At the RPBE at r²SCAN's lattice level, a defect pair of Si-site As and Si-site C in quartz (SiO2) [P3_221, no. 154] (q = +1, point group C1) shows a mean separation of the defect's carbon atom from 3 neighbouring oxygen atoms of 1.298 Å.